Calculated properties

At the WC level, a neutral As vacancy in Ni2PAs in C2/m (32-atom cell, from the pure elements) (remark: doubtful: it includes the strain energy of another functional's geometry) shows a defect formation energy of 1.13 eV.
According to AM05, neutral interstitial H in palladium (pure-element reservoirs, 27-atom supercell) (remark: doubtful: it includes the strain energy of another functional's geometry) has a defect formation energy of -0.41 eV.
At the DFT (LDA) level, a neutral Ga vacancy (next to 3 As and 1 P) in Ga3AlP3As in P3m1 (32-atom cell, from the pure elements) (remark: doubtful: it includes the strain energy of another functional's geometry) shows a defect formation energy of 3.45 eV.
At the DFT-PBE level, a neutral Cd vacancy defect (site 2 of 2) in CdZn2S3 in R3 (pure-element reservoirs, 24-atom supercell) shows a defect formation energy of 3.78 eV.
According to DFT-r2SCAN, a neutral Zn interstitial in NaZnAs in P4/nmm (24-atom cell, from the pure elements) has a defect formation energy of 2.60 eV.
According to DFT-PBEsol, a neutral Ge vacancy defect in beta-germanium(IV) nitride (supercell of 28 atoms, under germanium-rich conditions) has a defect formation energy of 9.44 eV.
According to PBE+D3(BJ), a neutral S vacancy defect (site 5 of 5) in Sn4S5Se3 in P1 (pure-element reservoirs, 24-atom supercell) has a defect formation energy of 1.70 eV.
At the DFT-r2SCAN level, a neutral W vacancy defect (site 2 of 2) in W2MoCrN4 in Cm (pure-element reservoirs, 24-atom supercell) (remark: doubtful: it includes the strain energy of another functional's geometry) shows a defect formation energy of -1.28 eV.
At the DFT-PBEsol level, a neutral Ge-on-Si antisite (site 1 of 2) in Sn2GeSi3N8 in C2 (28-atom cell, from the pure elements) (remark: doubtful: it includes the strain energy of another functional's geometry) shows a defect formation energy of 2.28 eV.
At the DFT-PBE level, neutral interstitial C in dihafnium sulfide in P63/mmc (supercell of 24 atoms, under hafnium-rich conditions) (remark: doubtful: it includes the strain energy of another functional's geometry) shows a defect formation energy of -1.60 eV.
At the rev-vdW-DF2 level, a neutral Sb-on-Te antisite (site 7 of 7) in GeBiSb3Te7 in P3m1 (36-atom cell, from the pure elements) shows a defect formation energy of 0.58 eV.
According to DFT (LDA), a neutral C vacancy in WC-type TaC in P-6m2 (36-atom cell, Ta-rich) has a defect formation energy of 0.44 eV.
At the DFT-PBE level, a neutral Mo antisite on the Nb site in NbMoAl10 in R-3 (pure-element reservoirs, 48-atom supercell) shows a defect formation energy of 0.07 eV.
According to SevenNet-l3i5 (machine-learned potential), a neutral C vacancy defect (next to 1 Si) in GeSi3C3Sn in P3m1 (pure-element reservoirs, 32-atom supercell) has a defect formation energy of -0.22 eV.
At the MACE-MPA-0 (machine-learned potential) level, a neutral Si vacancy (site 6 of 6) in SiGe in Cm (36-atom cell, Si-rich) shows a defect formation energy of 2.24 eV.
At the revPBE level, a neutral S vacancy (site 2 of 4) in MgS in P63mc (48-atom cell, Mg-rich) (remark: doubtful: it includes the strain energy of another functional's geometry) shows a defect formation energy of 1.19 eV.